Calculated properties

We ran r2SCAN on one impact of a neutral 75 eV Ar atom on m-HfO2(-111) fluorinated to 18.3 F atoms/nm² (along the normal, straight-in line passing 1.14 Å from F (z = +1.0 Å) and 1.30 Å from Hf (z = −0.5 Å), z from the top, slab at 0 K) (remark: not checked against measurements; a longer run might end differently; one trajectory, not a mean) and found that its lasting energy change (of the relaxed slab holding the Ar and whatever left it, at rest, over the untouched slab and the free projectile) is 3.09 eV.
We ran transition-state theory with Eckart tunneling on PW6B95-D3(BJ)//ωB97X-D3(BJ) on the gas-phase reaction InCl3 + PH3 → In(PH2)Cl2 + HCl (remark: the same calculation in ωB97M-V missed its lab check on rates) and found that its log10 of the rate constant in cm³ molecule⁻¹ s⁻¹ (100 °C, high-pressure limit) is -21.1, its log10 of the rate constant in cm³ molecule⁻¹ s⁻¹ (200 °C, high-pressure limit) is -19.4, its log10 of the rate constant in cm³ molecule⁻¹ s⁻¹ (300 °C, high-pressure limit) is -18.3 and its log10 of the rate constant in cm³ molecule⁻¹ s⁻¹ (400 °C, high-pressure limit) is -17.4.
We ran PBEsol on adsorbed atomic N on the (111) surface of Ir in Fm-3m (unreconstructed, with the B step (close-packed, with a triangular microfacet), on the vicinal (332) surface with terraces 12.5 Å wide, one N per 8.1 Å of step, with N at the step, in an fcc hollow, bonded to 2 Ir of the step's edge and 1 Ir of the terrace) and found that its height above the unrelaxed step edge is 1.18 Å, its offset from the unrelaxed step edge towards the lower terrace is -0.72 Å and its shortest N-Ir distance is 1.95 Å.
When the surface reaction ZrF2* + H* ⟶ ZrF* + HF* over a ZrSi2(021) slab with Si termination, in the c < a < b axis setting is calculated with harmonic transition-state theory on rev-vdW-DF2 (remark: this method missed its lab check on barriers; the saddle is only one stage's, and another may be higher; DFT didn't follow the whole path), the log10 of the forward rate constant in s⁻¹ (200 °C, per site at unit coverages) is -8.7, the log10 of the forward rate constant in s⁻¹ (300 °C, per site at unit coverages) is -4.6, the log10 of the forward rate constant in s⁻¹ (400 °C, per site at unit coverages) is -1.8 and the log10 of the backward rate constant in s⁻¹ (300 °C, per site at unit coverages) is 11.2.
We ran HSE06 on a Ti dopant on an Al site (Ti_Al) in B3 aluminum arsenide (total spin moment of 1 μB in the 0 charge state and 2 μB in the -1 charge state) (remark: such values missed their lab check) and found that its relaxation energy (charge 0, from the geometry of charge -1) is 0.14 eV, its Huang Rhys factor (charge 0, from the geometry of charge -1) is 4.9, its effective phonon energy (charge 0, along the 0/-1 configuration coordinate) is 25 meV, its relaxation energy (charge -1, from the geometry of charge 0) is 0.13 eV, its Huang Rhys factor (charge -1, from the geometry of charge 0) is 4.8 and its effective phonon energy (charge -1, along the 0/-1 configuration coordinate) is 24 meV.
When the (221) face of cubic titanium nitride in No. 225 (unreconstructed, vicinal to Ti-terminated (111), lowest-energy step-edge termination (PBEsol, midway chemical potentials), least-coordinated atom Ti with 3 neighbours, 0.67 excess N atoms per period relative to bulk and terraces) is calculated with RPBE on rescaled PBEsol geometries (remark: not checked against measurements), the surface energy (chemical potentials midway between the pure elements' limits) is 2.71 J/m².
We ran r2SCAN on one additional He atom incorporated in an amorphous Ta4N5 matrix (in one cell, at the most stable site, with nearby atoms N 2.29, N 2.32, N 2.42, N 2.46, N 2.48, N 2.49, Ta 2.63, Ta 2.67, Ta 2.79, Ta 2.81, Ta 3.10, Ta 3.23, Ta 3.23 Å away, without zero-point energy) (remark: not checked against measurements; a cell of the glass isn't fully settled; a learned potential made the glass) and found that its solution energy at the most stable site (per atom, from He gas) is 0.88 eV.
We ran r2SCAN on a Zn atom (bonded to 5 O; to 4 O without the defect; 3.23 Å from the defect) at an O vacancy (charge 0; the missing O was bonded to 1 In, 1 Ga and 1 Zn; nearest metals In at 1.3 Å, Ga at 1.7 Å, Zn at 3.2 Å, In at 3.4 Å and Zn at 3.5 Å) in amorphous In-Ga-Zn oxide (In:Ga:Zn = 1:2:1) (remark: not checked against measurements; a learned potential made the glass; includes a lasting rearrangement of the glass; with the core hole its sign may differ) and found that its initial-state Zn 1s binding-energy shift (relative to its element's mean in the defect-free film) is 0.13 eV and its initial-state Zn 1s binding-energy shift (relative to the same atom without the defect) is 0.06 eV.
We ran LDA on wurtzite GaN with Li on 4.17% of the cation sites and Nb on 4.17% of the cation sites (stress-free, one quasi-random Ga44Li2Nb2N48 cell, uniform polarization reversal through the layered hexagonal structure) (remark: not checked against measurements) and found that its switching barrier is 375.5 meV per formula unit, its energy of the reversed state relative to the start, with the dopants left in place is 2.5 meV per formula unit and its spontaneous polarization (half the charge switched along c) is 134.5 μC/cm².
When a Ti dopant on a Ta site (Ti_Ta) in hexagonal tantalum nitride in No. 189 (lowest-energy inequivalent site, rich limits bounded by the elemental phases or spontaneous vacancy formation, competing compounds not considered) is calculated with r2SCAN (remark: not checked against measurements; may not be converged with the cell's size), the solution energy (Ta-rich, Ti from bulk Ti) is -1.47 eV and the solution energy (N-rich, Ti from bulk Ti) is -4.17 eV.
We ran PBEsol on HSE06 geometries on Ga on Al's site next to Mg on Al's site in θ-Al2O3 in C2/m (charge +1, spin 1, on the Al site with 4 O at a mean 1.77 Å and the Al site with 6 O at a mean 1.93 Å, about C1 symmetry, nucleus: O with 2 Al at 1.83 to 1.97 Å and 1 Mg at 2.10 Å, 3.18 Å from the atom with the most spin) and found that its isotropic ¹⁷O hyperfine coupling a is -9.50 MHz, its axial ¹⁷O hyperfine coupling b (A∥ = a + 2b) is -34.3 MHz, its quadrupole coupling eQVzz/h of ¹⁷O is -6.51 MHz and its net spin on the atom (in its Voronoi cell) is 0.465 electrons.
When an isolated Ga adatom on single-layer WS2 is calculated with rev-vdW-DF2 (remark: the same calculation in r2SCAN+rVV10 missed its lab check on barriers), the hopping diffusion barrier in the easiest direction is 0.108 eV.
When the Sr-Ta pair (Sr_Hf–Ta_Hf) in ordered Hf0.5Zr0.5O2 in No. 7 (polar orthorhombic phase, Hf and Zr in alternate (001) planes, charge -2, spin 1/2, about C1 symmetry, nucleus: Sr with 8 O at 2.26 to 3.08 Å, part of the defect, 3.52 Å from the atom with the most spin) is calculated with r2SCAN on HSE06 geometries (remark: the isotropic part lacks core polarization), the isotropic ⁸⁷Sr hyperfine coupling a is 0.36 MHz and the axial ⁸⁷Sr hyperfine coupling b (A∥ = a + 2b) is -0.03 MHz.
We ran r2SCAN ΔSCF on r2SCAN+rVV10 geometries on a surface Pt atom (bonded to 2 H and 9 Pt; 0.1 Å above the adsorbate-free surface's top heavy atom; one of 2 alike) beside reacted Si2H6 (split into 2 × SiH (on Pt) and 4 × H (on Pt)) on bare Pt(111) (coverage 0.94 per nm²) (remark: its lab check passed, but had no case like this; other products may be lower) and found that its core-level Pt 4f7/2 binding energy (from the Fermi level, calibrated to one measured line) is 71.02 eV, its core-level Pt 4f7/2 binding-energy shift (relative to the substrate's own line) is -0.04 eV, its initial-state part of the Pt 4f7/2 shift (relative to the substrate's own line) is -0.30 eV and its final-state (screening) part of the Pt 4f7/2 shift (relative to the substrate's own line) is 0.26 eV.
When Zr-substituted α-Ga2O3 (R-3c) ([Zr] = 2.6×10²¹ cm⁻³, 6.25% of Ga sites) (neutral dopants arranged periodically, fixed undoped r2SCAN cell, without spin-orbit interaction) is calculated with HSE06 on r2SCAN geometries (remark: this method missed its lab check), the optical effective mass of the electrons is 0.621 m_e and the unscreened plasma energy is 2.40 eV.
We ran HSE06 at r2SCAN's lattice on the B-Sb pair (B_Ge–Sb_Si) in zincblende Si0.5Ge0.5 (C_3v configuration, 0 charge state, in the ordered alloy) and found that its mean distance from B to 3 Si neighbours (for the defect's B, 64-site cell, one k-point) is 2.079 Å.
We ran ωB97M-V//r2SCAN+rVV10 on the reaction OH* + H2O2 → OOH* + H2O (surface group's replacement) on hydroxylated hexagonal La2O3(0001), with 10.0 OH per nm² (1.20 nm² cell) (remark: not checked against measurements; a higher saddle may lie on the way; the barrier may be largely the molecule's release from another site; the product isn't quite the equation's) and found that its activation barrier (from the adsorbed state) is 0.53 eV, its transition-state energy (relative to the separated reactants) is -0.67 eV, its reverse barrier (from the adsorbed products) is 0.01 eV and its overall barrier (largest rise from any state to a later one, desorption included) is 0.83 eV.
We ran ωB97X-D3(BJ) on the ligand redistribution Pt(CH3)Cl(CO)2(g) + Al(CH3)3(g) → Pt(CH3)2(CO)2(g) + Al(CH3)2Cl(g) and found that its reaction entropy at 298 K and 1 bar is 3.0 J/(mol K) and its zero-point contribution to the reaction enthalpy is 4.4 kJ/mol.
When the reaction Sn-O-H* + SiH3(NiPr2) → Sn-O-SiH3* + HNiPr2 (next cycle's ligand exchange; following O-H* + SnCl4 → O-SnCl3* + HCl and then O-SnCl3* + H2O → O-SnCl2(OH)* + HCl and then O-SnCl2(OH)* + H2O → O-SnCl(OH)2* + HCl and then O-SnCl(OH)2* + H2O → O-Sn(OH)3* + HCl; the grafted Sn is bonded to one O and one OH of the surface) on SiO2(101) (α-cristobalite, 4.9 single silanols/nm²) (A_cell = 1.63 nm²) is calculated with HSE06-D3(BJ)//r2SCAN+rVV10 with a ωB97M-V cluster correction (remark: not checked against measurements; other bonds change too; the starting surface has a lower form), the reaction energy (from the separated reactants to the separated products) is -1.17 eV, the reaction energy (from the separated reactants to the adsorbed products, before desorption) is -2.05 eV and the desorption energy of the gaseous product is 0.88 eV.
We ran r2SCAN on an O atom (bonded to 2 Ga and 1 Zn; to 3 Ga without the defect; 2.92 Å from the defect) at an O vacancy (charge 0; the missing O was bonded to 2 Ga and 1 Zn; nearest metals Ga at 1.3 Å, Zn at 1.8 Å, Ga at 2.4 Å, Ga at 2.9 Å and Zn at 3.5 Å) in amorphous Ga-Zn oxide (Ga:Zn = 5:1) (remark: such values missed their lab check; a learned potential made the glass) and found that its quadrupole coupling C_Q of ¹⁷O is 4.59 MHz and its field-gradient asymmetry η is 0.75.
When the reaction B-O + H2 → B-H + H-O of one molecule with one B-O bond in borosilicate glass (BSG) with 4 B atoms per 15 Si atoms (Si30B8O72 cell) (for cleavage of an individual 1.37 Å B–O bond chosen for a low-lying transition state, target B bearing 3 O, departing O shared by 1 B and 1 Si, bridging angle 124°) is calculated with r2SCAN+rVV10 (remark: the glass is a bond-switching model), the zero-point correction to the energy of the molecule beside the bond before it reacts (relative to the free gas and the empty glass) is 0.08 eV, the zero-point correction to the transition-state energy (relative to the free gas and the empty glass) is 0.13 eV and the zero-point correction to the reaction energy (from the free gas and the empty glass) is 0.25 eV.
When a Mg interstitial (Mg_i) in triclinic ordered GeSe0.25S0.75 in No. 2 (ordered structure, atoms exchanged with the bulk elements) is calculated with HSE06 (remark: a lower state may be missing; not checked against measurements), the formation energy with Fermi level at valence band top (charge +2) is -1.45 eV.
We ran HSE06 on r2SCAN geometries on Be interstitial at the a+c mixed threading dislocation core in hexagonal aluminum nitride in No. 186 (b = (1/3)⟨11-23⟩, u = [0001], gliding on (1-100), lowest-energy core of those found, linear defect density 1/(10.0 Å)) (remark: the same calculation in r2SCAN missed its lab check in Si; the core shifts or is rebuilt, so it depends on the defects' spacing; may not be converged with the cell's size) and found that its binding energy to the dislocation (positive if they attract, Fermi level 1.35 eV above the valence band) is 3.47 eV and its binding energy to the dislocation (positive if they attract, Fermi level 4.15 eV above the valence band) is 6.71 eV.
When a Ga atom (bonded to 5 O; 3.52 Å from the defect) at an O vacancy (charge 0; the missing O was bonded to 2 In and 2 Ga; nearest metals Ga at 1.6 Å, In at 2.1 Å, Ga at 2.2 Å, In at 2.4 Å and Ga at 3.4 Å) in a-In-Ga-O (cation ratio In:Ga = 2:1) is calculated with r2SCAN (remark: not checked against measurements; a learned potential made the glass; the structure isn't a minimum in HSE06; with the core hole its sign may differ), the initial-state Ga 1s binding-energy shift (relative to its element's mean in the defect-free film) is -0.44 eV and the initial-state Ga 1s binding-energy shift (relative to the same atom without the defect) is -0.01 eV.
When the reaction N-SiH(NMe2)2* + NH2 → N-SiH(NMe2)(NMeCH2)* + NH3 (hydrogen abstraction by a radical; following N-H* + SiH(NMe2)3 → N-SiH(NMe2)2* + HNMe2; the grafted Si is bonded to one NH of the surface) on NH2/NH-terminated β-Si3N4(0001) (6.0 and 6.0 nm⁻², respectively) (A_cell = 1.50 nm²) is calculated with HSE06-D3(BJ)//r2SCAN+rVV10 (remark: not checked against measurements; a lower path may exist), the activation barrier (from the adsorbed state) is 0.03 eV, the transition-state energy (relative to the separated reactants) is -0.05 eV, the reverse barrier (from the adsorbed products) is 0.90 eV and the overall barrier (largest rise from any state to a later one, desorption included) is 0.19 eV.
When the reaction W((CH3)3CN)2(N(CH3)2)2(g) + 3 SiH2Cl2(g) → WSi2(s) + 2 CH3C(CH2)CH3(g) + 2 CH3NCH2(g) + SiCl2(g) + 4 HCl(g) + 2 NH3(g) is calculated with rev-vdW-DF2 (remark: this method missed its lab check, putting depositions too far uphill), the electronic reaction energy is 5.91 eV, the reaction free energy with each gas at 1 bar (200 °C) is 0.72 eV, the reaction free energy with each gas at 1 bar (300 °C) is -0.30 eV and the reaction free energy with each gas at 1 bar (400 °C) is -1.31 eV.
We ran RPBE//rev-vdW-DF2 on Si2H6/C6H6-covered tetragonal MoSi2(112) (Si-terminated, 1.8 C6H6/nm²) (slab cell with a surface area of 1.65 nm²) (remark: the same calculation in rev-vdW-DF2 missed its lab check on clean surfaces; the clean surface's cell may differ in width) and found that its change in adsorption energy from the clean surface (positive if weaker) is 0.07 eV.
When the reaction Y* + 3 F* + 3 Al(CH3)3(g) → Y(CH3)3(g) + 3 AlF(CH3)2(g) at the added Y atom (originally bonded to 6 F) on YF3(010) carrying one additional YF3 formula unit (1.66 nm² slab cell) is calculated with r2SCAN+rVV10 (remark: this method missed its lab check on which materials etch), the overall reaction energy per atom removed is 5.28 eV.
We ran HSE06 on P21/c-phase ZrO2 with 6.25% of the cation sites taken by Al and 3.12% of the anion sites taken by Cl (fully relaxed, single Zr30Al2O62Cl2 SQS) (remark: not checked against measurements) and found that its shortest edge of the pseudocubic cell is 5.159 Å, its middle edge of the pseudocubic cell is 5.159 Å and its longest edge of the pseudocubic cell is 5.385 Å.
We ran PBEsol on HSE06 geometries on the Nb-vacancy pair (Nb_Zr–V_O) in monoclinic zirconium dioxide (charge 0, spin 1/2, on the O site with 4 Zr at a mean 2.21 Å, about C1 symmetry, nucleus: Nb with 6 O at 2.04 to 2.26 Å, part of the defect and with the most spin) and found that its net spin on the atom (in its Voronoi cell) is 0.630 electrons.
We ran r2SCAN on an In atom (neighbours O at 2.12, 2.13, 2.15, 2.16 and 2.19 Å; H at 1.94 Å; nearest metal In at 2.98 Å; 1.94 Å from the defect) at an O vacancy holding one H (charge +1; as H on metal; the missing O was bonded to 4 In; nearest metals In at 2.1 Å, In at 2.3 Å, In at 2.5 Å, In at 2.6 Å and Ga at 3.3 Å) in amorphous 4:1:1 indium-gallium-zinc oxide (remark: such values missed their lab check, which had only other elements; a learned potential made the glass) and found that its quadrupole coupling C_Q of ¹¹⁵In is -107 MHz and its field-gradient asymmetry η is 0.78.
We ran harmonic transition-state theory on rev-vdW-DF2 on the reaction Si2H6* → SiH3SiH2* + H* on Rh(211) precovered with 5.6 Cl per nm² (1.07 nm² cell) (remark: this method missed its lab check on clean surfaces' barriers; an adsorbed state may be short-lived; only a state on top of the layer, and a chemisorbed one may have been missed; it may split as it lands; the saddle has no imaginary mode on a rigid slab; the saddle is mainly another motion than the bond's breaking) and found that its log10 of the forward rate constant in s⁻¹ (200 °C) is 10.8, its log10 of the forward rate constant in s⁻¹ (300 °C) is 10.9 and its log10 of the forward rate constant in s⁻¹ (400 °C) is 11.1.